crystal & space group & case & functional & result \\
\hline
Al1 Au1 Si1 Te4 & C2, #5 & - & DFT-r2SCAN & density ρ 5.40 g/cm3; energy above the lowest-energy combination of other phases 34 meV atom⁻¹; E$_{coh}$ per atom 3.20 eV/atom \\
IrTeBr & P3m1 & no spin & DFT-PBE & density ρ 7.25 g/cm3; E$_{coh}$ per atom 3.94 eV/atom \\